Ag at the coincidence interface of Cu(111) with bcc Ta(110), one solute atom per 0.78 nm², matched at 14:10 surface cells, rotated by 10.2°, Ta strained by 3.1% and -2.7% / RPBE (remark: the same calculation in r2SCAN missed its lab check; an idealized interface, with no sites tried inside the Ta; the conductor would break within itself first) / free-surface minus interface segregation energy per solute atom (Rice-Wang, negative = embrittling), with the solute on the Cu fracture surface -0.28 eV
B at the coincidence interface of Cu(111) with Ru(0001), one solute atom per 0.72 nm², matched at 13:12 surface cells, rotated by 16.1°, Ru strained by -2.7% and -2.7% / r²SCAN (remark: this method missed its lab check; an idealized interface, with no sites tried inside the Ru; the conductor would break within itself first) / free-surface minus interface segregation energy per solute atom (Rice-Wang, negative = embrittling), with the solute on the Cu fracture surface 1.36 eV / ΔW_sep (solute on the Cu fracture surface) 0.30 J/m^2
O at the coincidence interface of Mo(110) with N-terminated WC-type TaN(0001), one solute atom per 1.05 nm², matched at 15:14 surface cells, rotated by 0.4°, TaN strained by 1.4% and -0.7% / RPBE (remark: the same calculation in r2SCAN missed its lab check; an idealized interface, with no sites tried inside the TaN; the fracture surfaces are metastable) / Rice-Wang change in work of separation per solute atom, solute on the TaN fracture surface (negative if embrittling) -1.56 eV
C replacing Si at the coincidence-lattice interface between Ti(0001) and Si-terminated CoSi2(111), one solute per 0.86 nm² of interface, lattice-matched at 7:12 surface cells with a 10.9° twist, mismatch strain of -2.2% and -2.2% taken up by Ti / PBEsol (remark: the same calculation in r2SCAN missed its lab check; an idealized interface, with no sites tried inside the Ti; the partner has distorted; the fracture surfaces are metastable; the interface was relaxed in a higher electronic state; a lower, rearranged form isn't counted; the conductor would break within itself first) / free-surface minus interface segregation energy per solute atom (Rice-Wang, negative = embrittling), with the solute on the Ti fracture surface -0.12 eV
Si at the fcc Ir Σ9 (114)[1-10] symmetric tilt GB, Γ = 1/1.25 atoms/nm² / PBEsol (remark: only its sign in r2SCAN was checked against measurements; the parted cell's thin grains changed as it relaxed) / ΔW_sep per solute atom (Rice-Wang), solute at the most stable site of either fracture surface, negative for embrittlement -0.91 eV
Si-site S at the symmetric tilt grain boundary with (103) boundary plane and [010] tilt axis in C11b MoSi2, Γ = 1/0.99 atoms/nm² / r²SCAN (remark: not checked against measurements) / ΔW_sep per solute atom (Rice-Wang), solute at the most stable site of either fracture surface, negative for embrittlement -2.62 eV / ΔW_sep per unit area with the solute on its preferred fracture surface, at the most stable site -0.42 J/m^2 / free-surface segregation energy ΔE_seg^FS in MoSi2, relative to the solute on a substitutional bulk site, for the most stable site on either fracture surface (negative = segregation favored) -3.04 eV
Co→Al substitution (Co in place of Al) at the Σ3 (112)[1-10] symmetric tilt GB in CsCl-structure RuAl, Γ = 1/0.87 atoms/nm² / r²SCAN (remark: not checked against measurements; the host has moments that may be an artifact) / free-surface minus interface segregation energy per solute atom (Rice-Wang, negative = embrittling), with the solute at its as-cleaved surface site 0.12 eV / ΔW_sep (solute at its as-cleaved surface site) 0.02 J/m^2 / E(solute at its as-cleaved free-surface site) − E(solute substituted in bulk RuAl) -0.06 eV
H impurity in the Σ7 (0001) twist GB of hcp Ru, Γ = 1/1.33 atoms/nm² / r²SCAN (remark: only its sign was checked against measurements) / ΔW_sep per solute atom (Rice-Wang), solute at the most stable site of either fracture surface, negative for embrittlement -0.74 eV / ΔW_sep per unit area with the solute on its preferred fracture surface, at the most stable site -0.09 J/m^2
Cl on the Ni site at the (110) twin boundary in MnP-type NiSi, Γ = 1/0.68 atoms/nm² / PBEsol (remark: not checked against measurements; the fracture surfaces are metastable) / ΔW_sep per solute atom (Rice-Wang), solute at the most stable site of either fracture surface, negative for embrittlement -5.41 eV
Ru at the coincidence interface of Rh(111) with β-Si3N4(0001), one solute atom per 1.56 nm², matched at 25:3 surface cells, rotated by 30°, Si3N4 strained by 2% and 2% / r²SCAN (remark: this method missed its lab check; an idealized interface, with no sites tried inside the Si3N4; the host has moments that may be an artifact) / free-surface minus interface segregation energy per solute atom (Rice-Wang, negative = embrittling), with the solute on the Rh fracture surface -0.10 eV / ΔW_sep (solute on the Rh fracture surface) -0.01 J/m^2
interstitial C at the Σ3 (112)[1-10] symmetric tilt grain boundary in CsCl-type RhAl, one solute atom per 0.87 nm² / PBEsol (remark: not checked against measurements) / ΔW_sep per solute atom (Rice-Wang), solute at the most stable site of either fracture surface, negative for embrittlement -1.16 eV
F at the fcc Cu Σ9 (221)[1-10] symmetric tilt GB, Γ = 1/0.77 atoms/nm² / RPBE (remark: only its sign in r2SCAN was checked against measurements) / free-surface minus interface segregation energy per solute atom (Rice-Wang, negative = embrittling), with the solute at its as-cleaved surface site -1.52 eV
Co substituting for Al at the Σ5 (310)[001] symmetric tilt grain boundary in CsCl-type NiAl, one solute atom per 0.78 nm² / RPBE (remark: not checked against measurements) / free-surface minus interface segregation energy per solute atom (Rice-Wang, negative = embrittling), with the solute at its as-cleaved surface site 0.50 eV
Si at the Σ7 (321)[-111] symmetric tilt grain boundary in fcc Rh, one solute atom per 0.81 nm² / r²SCAN (remark: only its sign was checked against measurements; the host has moments that may be an artifact) / ΔW_sep per solute atom (Rice-Wang), solute at the most stable site of either fracture surface, negative for embrittlement -0.25 eV / ΔW_sep per unit area with the solute on its preferred fracture surface, at the most stable site -0.05 J/m^2
interstitial H at the coincidence interface of B20 CoSi(001) with two sheets of graphene, solute density one per 0.77 nm², 4:15 coincidence cell, 15° rotation, graphene strained by 0.8% and -3% / RPBE+D4 (remark: the same calculation in r2SCAN missed its lab check; an idealized interface, with no sites tried inside the graphene; the interface was relaxed in a higher electronic state; the host has moments that may be an artifact) / Rice-Wang change in work of separation per solute atom, solute on the CoSi fracture surface (negative if embrittling) -0.26 eV
interfacial C at coincident Ru(0001)/3C-SiC(111) (Si-terminated), Γ = 1/0.76 atoms/nm², 4:3 interface supercell, twisted by 30°, SiC lattice strained 1.4% and 1.4% / PBEsol (remark: the same calculation in r2SCAN missed its lab check; an idealized interface, with no sites tried inside the SiC) / free-surface minus interface segregation energy per solute atom (Rice-Wang, negative = embrittling), with the solute on the Ru fracture surface -0.98 eV